DFT results

| Compound | Symmetry | System | Functional | Density of states within about 0.2 eV of the Fermi level [states/eV per atom] |
|---|---|---|---|---|
| In4NAs3 | P3m1 | at 6 GPa | r2SCAN | 0.069 |